Computed values

H3O⁺-assisted cleavage of the Nb–O bond by HF in water for the NbO(OH)2-ONbO(OH)2 cluster model of Nb2O5, 3 further explicit waters, etchant at 1 mol/L, its parts already together, an alternative to the lowest path found, a path on which the metal first binds the new group | r²SCAN-D4/SMD//B3LYP-D4 (remark: this method missed its lab check; the metal has fewer neighbors than in many solids, so may react far more easily than its film; the metal may hold too few waters; ωB97M-V's barriers on metals are below measured ones; forms with a further bridge, which can be much lower, were left out) | overall free-energy barrier ΔG‡ (25 °C, largest climb from the reactants or any earlier minimum): 41.8 kJ/mol
the reaction Ti(CH3CH(CH3)O)3(NH)* → Ti(CH3CH(CH3)O)3N* + H* on N/Ti-terminated TiN(100) | harmonic transition-state theory on rev-vdW-DF2 (remark: this method missed its lab check on barriers) | lg(k_fwd/s⁻¹) at 200 °C: -1.7 | lg(k_fwd/s⁻¹) at 300 °C: 0.8 | lg(k_fwd/s⁻¹) at 400 °C: 2.6 | log10 of the backward rate constant in site⁻¹ s⁻¹ at 300 °C and unit coverages: 8.4
β-Si3N4(0001) with 6.0 F and 6.0 NH per nm², ligand transfer F* + Al(CH3)3 → CH3* + AlF(CH3)2, which hands CH3 to a top Si atom (originally bonded to 3 N and 1 F), 1.50 nm² cell | r²SCAN+rVV10 | q_TS(Si) of the reacting atom (Bader): 3.16 e | q_TS(F) of the reacting atom (Bader): -0.94 e | q_TS(Al) of the reacting atom (Bader): 2.43 e | q_TS(C) of the reacting atom (Bader): -0.75 e
the (31-41) twin boundary in hcp Ti | r2SCAN (remark: not checked against measurements; r2SCAN puts another bulk phase lower; the work of separation may be too high; may not be converged; may depend on the cell's size; the boundary is a wide layer) | work of separation of the interface: 3.65 J/m²
short-circuited ZrN(111)/Al0.75Sc0.25N(0001)/ZrN(111) capacitor with a wurtzite film and Zr-terminated electrodes, 8 cation planes thick, ordered alloy with zigzag chains of the rarer cation, rock-salt ZrN strained to fit the film, abrupt single-domain model | r²SCAN+rVV10 (remark: this method missed its lab check; a band edge is near the Fermi level in r2SCAN+rVV10, so carriers may spill into the film; includes any change in the interface's bonding) | electron barrier with polarization pointing away from the electrode minus that with it pointing toward the electrode: -1.21 eV | change in electron barrier height on polarisation reversal (away from the electrode minus towards it, rescaled to a thick film): -1.14 eV | eff. screening length: -0.043 Å
butanal adsorbed on Co(0001), with a full layer of H in fcc hollows, coverage 1.19 per nm², reacted: C4H9O (with H from the surface, on Co) | rev-vdW-DF2 (remark: not checked against measurements; other products may be lower) | E_ads for reactive adsorption from the gas phase (negative if exothermic): -0.82 eV
splitting of Si(CH3)2(OH)–OSi(OH)3 (a cluster mimicking low-k organosilica) at the Si–O bond by HF2⁻ under aqueous conditions, 3 further explicit waters, etchant at 1 mol/L, direct path with no adduct | r²SCAN-D4/SMD//B3LYP-D4 (remark: this method missed its lab check) | G(reactant complex) − G(separated reactants) at 25 °C: -9.6 kJ/mol | transition-state free energy relative to infinitely separated reactants at 25 °C (Si–F bond forms as Si–O bond breaks, with H transfer): 77.6 kJ/mol | Gibbs energy ΔG of the post-reactive complex relative to the reactants at infinite separation (25 °C): -4.9 kJ/mol
the gas-phase reaction SnMe3(OEt) → SnHMe3 + MeCHO | PBE0-D3(BJ) (remark: not checked against measurements) | reaction enthalpy at 298 K: 96.8 kJ/mol | ΔS of reaction at T = 298 K and p = 1 bar: 156 J/(mol K)